crystal; system; method; remark; result
pre-abstraction complex for ZrF4 + SiH3 → ZrF3 + SiH3F (gas phase); spin-1/2 state; ωB97X-D3(BJ); -; "length of the Zr–F bond that is cleaved in the reaction 1.91 Å; MBO(Zr–F) for the bond broken during the reaction 0.90; Si-F bond distance (bond that forms during the reaction) 3.28 Å; Mayer bond order of the new Si–F bond made by the reaction 0.00"
gaseous ZrF(NH2); name: amidofluorozirconium; ωB97X-D3(BJ); a ground state's spin is unsure; "Zr–F interatomic distance 1.928 Å; Zr–N interatomic distance 2.033 Å; F-Zr-N bond angle 130 deg"
gaseous ZrFCl⁻; doublet, anion of: chlorofluorozirconium; ωB97X-D3(BJ); a ground state's spin is unsure; "Zr–F interatomic distance 1.970 Å; Zr–Cl interatomic distance 2.444 Å; Cl-Zr-F bond angle 175 deg"
gaseous ZrF2Cl2; name: dichlorodifluorozirconium; ωB97X-D3(BJ); -; "r(Zr-F) (center to ligand) 1.886 Å; r(Zr-Cl) (center to ligand) 2.329 Å; θ(Cl–Zr–Cl) 110 deg; smallest angle subtended at zirconium by its chlorine and fluorine neighbours 109 deg; largest chlorine–zirconium–fluorine bond angle 110 deg; θ(F–Zr–F) 109 deg"